DFT results

We ran r²SCAN ΔSCF on r²SCAN+rVV10 geometries on a C atom (bonded to 3 F and C; one of 2 alike) of intact adsorbed hexafluoroacetylacetone (enol) on Ru(0001) with a quarter monolayer of atomic oxygen adsorbed at hcp hollows in a (2×2) arrangement (areal coverage of 0.99 per square nanometer) (remark: not checked against measurements) and found that its core-level C 1s binding-energy shift (relative to C bonded to 3 F and C in gaseous Hhfac, a mean over 2 such atoms, after adding the adsorbate-free surface's work function) is -2.49 eV, its initial-state part of the C 1s shift (relative to C bonded to 3 F and C in gaseous Hhfac, a mean over 2 such atoms, after adding the adsorbate-free surface's work function) is -0.11 eV and its final-state (screening) part of the C 1s shift (relative to C bonded to 3 F and C in gaseous Hhfac, a mean over 2 such atoms, after adding the adsorbate-free surface's work function) is -2.38 eV.